Calculated properties

Al3Ni2 (P-3m1), argon trapped by the aluminum vacancy, of the inequivalent Al sites the lowest, Ar surrounded by 5 Al and 2 Ni, displaced host Ni; PBEsol on rescaled r2SCAN geometries (remark: not checked against measurements; includes the vacancy's move to another kind of site); binding energy of interstitial Ar to the vacancy (positive if they attract, without zero-point energy): 3.30 eV; binding energy of interstitial Ar to the vacancy (positive if they attract, with zero-point energy from r2SCAN): 3.31 eV
reaction Al(CH3)* → Al* + CH3* on Al-terminated D023-ZrAl3(110); harmonic transition-state theory on RPBE//rev-vdW-DF2; log10 of the forward rate constant in s⁻¹ (200 °C): 2.7; log10 of the forward rate constant in s⁻¹ (300 °C): 4.3; log10 of the forward rate constant in s⁻¹ (400 °C): 5.5; log10 of the backward rate constant in s⁻¹ (300 °C, per site at unit coverages): 5.9
clean Ru(0001), band of the umbrella of CH3 bonded to C (2 modes per cell) at the reacting site before the step ZnEt* → Zn* + Et* (earlier: ZnEt2 dissociates at its bond to Et), 1.0 nm² surface cell; DFT-PBEsol (remark: not checked against measurements); infrared intensity (per cell, field normal to the surface): 2.8 km/mol
VC (Fm-3m), fluorine trapped by the carbon vacancy, F adjacent to 6 V and 12 C, including the cost of creating the vacancy, HF as F source with H2 as by-product, elemental reservoir for the removed C; DFT (r2SCAN) (remark: not checked against measurements; run without spin, though r2SCAN would give the crystal moments); solution energy (without zero-point energy): -0.54 eV; solution energy (with zero-point energy): -0.60 eV
monoclinic HfO2(-111) after fluorination to a coverage of 18.3 F/nm², one impact of a neutral 50 eV Ar atom, incident along the normal, on a line that passes 1.88 Å from F 1.8 Å above the top and 1.18 Å from F 1.2 Å above the top, slab at 0 K, at the moment of the greatest force on the projectile; r2SCAN molecular dynamics (remark: one trajectory, not a mean); force on the projectile: 30.1 eV/Å; distance from the projectile to the nearest F atom: 1.55 Å; depth of the projectile (below the host's highest atom, negative above it): -0.52 Å; kinetic energy of the projectile: 11.75 eV
hydroxyl-covered monoclinic ZrO2(-111) with a bridging OH density of 4.5 × 10¹⁴ cm⁻², O atom (bonded to C, and to Zr of the surface) of intact adsorbed benzaldehyde, adsorbate coverage of 0.75 per nm²; r2SCAN ΔSCF on r2SCAN+rVV10 geometries (remark: its lab check passed, but had no case like this; a bond of the surface opens); core-level O 1s binding energy (from the vacuum level of the adsorbate-free surface, calibrated to one measured line): 535.43 eV; core-level O 1s binding-energy shift (relative to the substrate's own line): 0.77 eV; initial-state part of the O 1s shift (relative to the substrate's own line): -0.20 eV; final-state (screening) part of the O 1s shift (relative to the substrate's own line): 0.97 eV
TiSi2O6 (amorphous), one H2O molecule, at rest in the lowest-energy site of one cell, centered 2.28 Å from the nearest atom of the pristine glass, shortest contact H–O 1.63 Å; r2SCAN+rVV10 (remark: a learned potential made the glass; bonds of the glass change); harmonic wavenumber of the guest with the glass held still (highest mode): 3530 cm-1; harmonic wavenumber of the guest with the glass held still (2nd highest mode): 3160 cm-1; harmonic wavenumber of the guest with the glass held still (3rd highest mode): 1620 cm-1; harmonic wavenumber of the guest with the glass held still (4th highest mode): 880 cm-1; harmonic wavenumber of the guest with the glass held still (5th highest mode): 790 cm-1; harmonic wavenumber of the guest with the glass held still (6th highest mode): 570 cm-1
Al2Au (Fm-3m), vacancy-mediated migration of Fe, substitutional on the Al site, paired with V_Al; PBEsol on r2SCAN geometries (remark: not checked against measurements); solute-vacancy binding energy (positive if they attract): 0.29 eV
Mg at the coincidence interface of Ir(111) with Si-terminated 3C-SiC(111), one solute atom per 0.77 nm², matched at 4:3 surface cells, rotated by 30°, SiC strained by 1.9% and 1.9%; DFT (r2SCAN) (remark: this method missed its lab check; an idealized interface, with no sites tried inside the SiC; the conductor would break within itself first; includes a transfer of charge that parted faces wouldn't have); Rice-Wang change in the work of separation per solute atom (negative if embrittling) (solute on the SiC fracture surface): 0.55 eV; change in the work of separation per area (solute on the SiC fracture surface): 0.11 J/m²
reactant complex of the gas-phase reaction MoH2Cp2 + SiCl(OSiH3)3 → MoHCp2Cl + SiH(OSiH3)3, singlet; second reactant: a molecular model of a chloride; surface modeled: silica; r2SCAN-D4//ωB97X-D3(BJ) (remark: not checked against measurements); enthalpy at 298 K relative to the separated reactants: -26.8 kJ/mol
cubic Sc2O3 (Ia-3), Zr on Sc's site, charge -1, on the Sc site with 6 O at 2.08 to 2.16 Å; DFT (r2SCAN) (remark: such values missed their lab check); initial-state O 1s binding-energy shift from the perfect crystal (one atom 2.1 Å from the defect's centre, the 3rd highest in value of 3 sorts there): -0.08 eV; initial-state O 1s binding-energy shift from the perfect crystal (one atom 2.1 Å from the defect's centre, the 2nd highest in value of 3 sorts there): 0.00 eV; initial-state O 1s binding-energy shift from the perfect crystal (one atom 2.1 Å from the defect's centre, the highest in value of 3 sorts there): 0.06 eV; initial-state O 1s binding-energy shift from the perfect crystal (one atom 2.2 Å from the defect's centre, the lower in value of 2 sorts there): -0.03 eV; initial-state O 1s binding-energy shift from the perfect crystal (one atom 2.2 Å from the defect's centre, the higher in value of 2 sorts there): 0.07 eV; initial-state O 1s binding-energy shift from the perfect crystal (one atom 2.4 Å from the defect's centre): -0.24 eV
two-HF cleavage of the Si–C bond of Si(OH)2F–CH2SiH3 in aqueous solution, a cluster model of either SiC or SiCO, 3 additional explicit water molecules, 1 M preassociated etchant, associative pathway; B3LYP-D4/C-PCM (remark: this method missed its lab check; B3LYP-D4 and ωB97M-V disagree, so the saddle may be misplaced); Gibbs energy rise at 25 °C (between the two points that set ωB97M-V's barrier): 173.7 kJ/mol
the gas-phase abstraction Rh(EtCp)(chd) + H → Rh(cyclo[CH2CHCHCHCHCH])(EtCp) + H2, chd: 1,3-cyclohexadiene; ωB97M-V//ωB97X-D3(BJ) (remark: this method missed its lab check on transition metals' reaction enthalpies); reaction enthalpy at 298 K: -94.1 kJ/mol; Gibbs energy of reaction at 100 °C and 1 bar: -104.4 kJ/mol; Gibbs energy of reaction at 200 °C and 1 bar: -107.3 kJ/mol; Gibbs energy of reaction at 300 °C and 1 bar: -110.2 kJ/mol; Gibbs energy of reaction at 400 °C and 1 bar: -113.1 kJ/mol
a single Ir adatom on Au(111) under 3% of biaxial compression; r2SCAN+rVV10 (remark: this method missed its lab check on metal adatoms; functionals disagree on its spin); adsorption energy from the free atom (negative if bound): -3.575 eV
gaseous GeH2(CO), name: carbonyldihydridogermanium; binary-encounter-Bethe (BEB) theory on Hartree-Fock orbitals with an ωB97M-V threshold (remark: this method missed its lab check); peak total electron-impact ionization cross section: 7.08 Å²
beta-Si3N4, substitutional Hg on the Si site, charge -3, spin 1/2, about Cs symmetry, nucleus: N with 2 Si at 1.65 Å and 1 Hg at 2.21 Å, 2.21 Å from the atom with the most spin; r2SCAN on HSE06 geometries (remark: this charge is never the stable one; in a test radical the isotropic part was over 25% off the all-electron value); isotropic ¹⁴N hyperfine coupling a: 23.5 MHz; axial ¹⁴N hyperfine coupling b (A∥ = a + 2b): 8.38 MHz
Ge (Fd-3m), ordered alloy with Bi on 1 of 16 Ge sites, neutral Ge15Bi cell of symmetry F-43m, in tension along [111], other stresses relaxed; DFT (r2SCAN) (remark: the structure may change to another form before the highest stress); volume change (at 12.5% tensile strain): 9.1 %; volume change (at 15% tensile strain): 10.3 %; volume change (at 17.5% tensile strain): 12.3 %; volume change (at 18.8% tensile strain): 13.2 %; volume change (at 20% tensile strain): 14.5 %
amorphous In-Ga-Zn oxide (In:Ga:Zn = 5:1:3), O atom (bonded to 2 In, 1 Ga and 1 Zn; to 1 In, 1 Ga and 1 Zn without the defect; 2.19 Å from the defect) at an O vacancy (charge +2; the missing O was bonded to 2 In and 2 Zn; nearest metals In at 2.3 Å, In at 2.5 Å, Zn at 2.5 Å, Zn at 2.7 Å and Zn at 2.8 Å); DFT (r2SCAN) (remark: such values missed their lab check; a learned potential made the glass; includes a lasting rearrangement of the glass); quadrupole coupling C_Q of ¹⁷O: 3.30 MHz; field-gradient asymmetry η: 0.36
elementary reaction AlH2(Cp)* → AlH2* + (Cp)* at the Al/Ru-terminated (110) face of RuAl; rev-vdW-DF2 (remark: this method missed its lab check; an adsorbate's ring lies on the surface, and has nearly left its metal; only an estimate, as no saddle converged; further bonds break past the saddle); activation barrier from the adsorbed reactant: 0.76 eV
otherwise H-passivated Si(001)-(2×1) surface, band of the bend of GeH bonded to Ge and two Si (2 modes per cell) at the reacting site before the step Br* + H* → HBr(g) (at the two atoms of one dimer (Ge-Br and Ge-H)), 2.4 nm² surface cell; rev-vdW-DF2 (remark: not checked against measurements); infrared intensity (per cell, field normal to the surface): 0.1 km/mol
one Mn atom on free-standing pristine monolayer WSe2 in the 1H phase, under 4% biaxial tension; r2SCAN+rVV10 (remark: not checked against measurements; a trap on the path costs more to leave; assumes that the spin changes freely); barrier to pass through the sheet from where it lands: 0.79 eV
clean W(110), surface W atom (bonded to H and 10 W, and to C of the adsorbate; level with the adsorbate-free surface's top heavy atom; one of 4 alike) beside the adsorbed product of the step ZnEt* → Zn* + Et* (earlier: ZnEt2 dissociates at its bond to Et), adsorbate coverage of 0.88 per nm²; r2SCAN on r2SCAN+rVV10 geometries (remark: the product may have lower forms); Bader charge of W (ground state): 0.11 e; Bader charge of W (with the core hole, counting its charge): -0.46 e; range of the initial-state W 4f7/2 shifts over the like atoms (highest less lowest): 0.10 eV
V_Al + H near the interface of a-Al2O3 on a-InGaZnO4, a-Al2O3 side of interface 1, d = 1.8 Å; HISS (remark: one site in one model; the passivant doesn't stay bonded at the defect; its depth differs with its charge; not checked against measurements); passivation reaction energy (negative if exothermic) exchanging atoms with H2 molecules (Fermi level at mid-gap of amorphous InGaZnO4): -3.04 eV
2H-MoS2 (P6_3/mmc), substitutional P on the S site next to substitutional Nb on the Mo site, 2H polytype, at the measured lattice, charge 0, atom: Nb with 5 S at 2.44 to 2.45 Å and 1 P at 2.46 Å, part of the defect; r2SCAN ΔSCF (remark: such values missed their lab check, which had only other elements); core-level Nb 3d binding-energy shift (relative to Nb on Mo's site at charge -1): 0.03 eV; initial-state part of the Nb 3d shift (relative to Nb on Mo's site at charge -1): 0.14 eV; final-state (screening) part of the Nb 3d shift (relative to Nb on Mo's site at charge -1): -0.11 eV